Calculated properties

monoclinic Ti$_2$TaW$_5$ in C2/m, no. 12; PBEsol; volume 16 Å³/atom
hexagonal Ni$_3$In$_2$Sn in P6/mmm, no. 191; PBEsol; lowest optical phonon at the zone centre (negative if imaginary) 85.40 cm⁻¹; resistivity from phonons at 300 K (in the basal plane) 18.02 μΩ cm; resistivity from phonons at 300 K (along c) 4.665 μΩ cm; electron-phonon coupling constant λ 0.194; electrons' mean free path at 300 K 14.01 nm
trigonal RbLiSnCl$_6$ in P312, no. 149, pressurized to 3 GPa; HSE06+BSE; binding energy of the lowest direct exciton 1.603 eV; energy of the lowest bright exciton 3.301 eV; refractive index at 589 nm with excitons 1.905
tetragonal Ti$_2$Ru$_3$RhAl$_2$ in P4/mmm, no. 123; PBEsol; lowest optical phonon at the zone centre (negative if imaginary) 90.64 cm⁻¹; resistivity from phonons at 300 K (in the basal plane) 8.795 μΩ cm; resistivity from phonons at 300 K (along c) 9.117 μΩ cm; electron-phonon coupling constant λ 0.148; electrons' mean free path at 300 K 19.90 nm
trigonal RbGaGeCl$_6$ in P312, no. 149; r2SCAN (remark: doubtful); hole mass (harmonic mean over directions) 7.295 m_e
tetragonal Mg$_2$HfZrPt$_4$ in P4/mmm, no. 123; HSE06; computed band gap 0.0 eV
cubic Y$_2$ZnIn in Fm-3m, no. 225, biaxially strained by +1% in the (110) plane; r2SCAN+SOC; volume 25 Å³/atom
orthorhombic NaLi$_2$Zr$_3$Rh$_3$Sn$_3$ in Imm2, no. 44, pressurized to 9 GPa; r2SCAN; volume 16 Å³/atom
hexagonal Ti$_4$C$_2$SiSn in P-6m2, no. 187; PBEsol; volume 14 Å³/atom
MgAg2SiSe4 in I-42m, +3% uniaxial strain along [001]; N12-SX; computed smallest direct gap 1.893 eV; energy relative to the unstrained cell 2.402 meV/atom; uniaxial stress, positive in tension 1.076 GPa
trigonal KNaAsH in P3m1, no. 156; r2SCAN; energy of formation -0.4 eV/atom
tetragonal CaAu$_2$Si$_2$ in I4/mmm, no. 139; HSE06; lowest optical phonon at the zone centre (negative if imaginary) 46.48 cm⁻¹
rhombohedral Ni$_6$In$_5$Sn in R32, no. 155, strained +0.75% in shear between [0001] and [1-100]; HSE03; computed band gap 0.0 eV
orthorhombic Ta$_3$Rh$_5$ in Cmmm, no. 65, biaxially strained by +0.8% in the (001) plane; r2SCAN; density of states within about 0.2 eV of the Fermi level 0.709 states/eV per atom; energy relative to the unstrained cell 1.613 meV/atom; mean in-plane stress, positive in tension 2.142 GPa
TlInCd2F4Cl2 in I4mm, at 2 GPa; DD-r2SCANH; computed band gap 3.7 eV
rhombohedral LaPt$_2$Al in R-3m, no. 166; AM05+SOC; density of states within about 0.2 eV of the Fermi level 0.517 states/eV per atom